Computed values

When the (100) surface of ScNbSi2 (Pmn21) (3.7 Å film) is calculated with GGA-PBE, the ionization energy is 4.09 eV.

When the (112̄0) rhombohedral HgCdSeTe surface (R3m, No. 160) (8.9-Å-thick slab) is calculated with revTPSS (remark: doubtful: it includes the strain energy of another functional's geometry), the surface energy is 0.14 J/m2.

When monoclinic TiSi₂O₆ (C2, No. 5) is calculated with r²SCAN (remark: doubtful: it includes the strain energy of another functional's geometry), the energy of mixing from SiO2 and TiO2 in the P3221 structure is 4.063 meV/atom.

We ran GGA-PBEsol on the (11-20) surface of PdSe (P63/mmc) (5.7 Å film) and found that its density of states within about 0.4 eV of the Fermi level is 0.572 states/eV per atom.

We ran AM05 on SrAl4 (I4/mmm) and found that its density of states within about 0.4 eV of the Fermi level is 0.303 states/eV per atom.

We ran MACE-MPA-0 (machine-learned potential) on rhombohedral Al₄HgNi (R3̄m, No. 166) and found that its elastic constant C44 is 36.15 GPa.

When the (112̄0) trigonal Al₃PAs₂ surface (P3m1, No. 156) (8.0-Å-thick slab) is calculated with r²SCAN+D3(BJ), the electron affinity is 4.22 eV.

When a neutral S vacancy (site 1 of 2) in Si2TeS3 (C2) (36-atom cell) is calculated with PBE0, the calculated widest gap near the Fermi level is 3.643 eV and the calculated gap between filled and empty levels is 3.643 eV.